Computed values

| formula | symmetry | system | method | N(E) within ~0.4 eV of EF [states/eV per atom] |
|---|---|---|---|---|
| Ba₂HfO₆Sc | Fm-3m | neutral Sc-on-Ba antisite (Sc(Ba)), 30-atom cell | DFT (r2SCAN) | 0.588 |